Compound & System & Theory & Remark & Initial-state C 1s binding-energy shift caused by the defect (one atom 1.8 Å from the defect's centre) [eV] & Initial-state Si 2p binding-energy shift caused by the defect (one atom 2.4 Å from the defect's centre) [eV] & Initial-state C 1s binding-energy shift caused by the defect (one atom 2.6 Å from the defect's centre) [eV] & Initial-state C 1s binding-energy shift caused by the defect (one atom 2.9 Å from the defect's centre) [eV] & Initial-state C 1s binding-energy shift caused by the defect (one atom 3.0 Å from the defect's centre) [eV] & Initial-state Si 2p binding-energy shift caused by the defect (one atom 3.1 Å from the defect's centre) [eV] \\
\hline
SiO₂/4H-SiC stack with (0001) and (000-1) interfaces & C vacancy with 3 N in place of 3 Si beside it (charge +3; 3.7 Å into the 4H-SiC from the interface at the Si face (0001) of 4H-SiC; nearest its centre are C at 1.8 Å, N at 2.3 Å and Si at 2.4 Å) in a stack & PBEsol on HSE06 geometries & atoms' shifts narrowly missed their lab check; one small model of the interface; includes a wider rearrangement of the stack; atoms move off their sites & 3.86 & 1.55 & 3.83 & 2.39 & 2.37 & 1.37 \\